Computed values

## interstitial O2 molecule in 1:3:6 amorphous In-Ga-Zn oxide (ratio In:Ga:Zn), charge 0, as a triplet O2 molecule, with O bonded to Zn at 2.43 Å, and O bonded to no metal
DFT (r2SCAN) results
remark: a learned potential made the glass
O-O bond length: 1.216 Å
highest harmonic wavenumber of the defect's atoms, with the host held: 1479 cm-1
mean Bader charge of that O: -0.08 e